Computed values

Within RPBE, the (10-1) surface of Ba2Pd3PtTl2In2 in C2 (remark: on (10−1), C next to Pt, O to Ba, In and Pd) is found to have a dissociative chemisorption energy of CO2 with fragments on neighbouring sites at the RPBE level of 0.16 eV.
Within RPBE, the (001) surface of MgNi26Pd2In8Ga3N8 in Pm (remark: on the MgNi2In3 side of (001), C next to Ni, O to In, Mg and Ni) is found to have a dissociative chemisorption energy of CO2 with fragments on neighbouring sites at the RPBE level of -0.18 eV.
Within RPBE, the intermetallic V6Ni20ZnGa (001) surface in No. 11 (remark: on (001), C next to Ni, O to Ni and Zn) is found to have a dissociative chemisorption energy of CO2 with fragments on neighbouring sites at the RPBE level of -0.17 eV.
The (001) surface of V3Ni10Zn in C2/m was studied in RPBE (remark: on (001), C next to Ni, O to Ni and Zn), where its dissociative chemisorption energy of CO2 with fragments on neighbouring sites at the RPBE level equals 0.34 eV.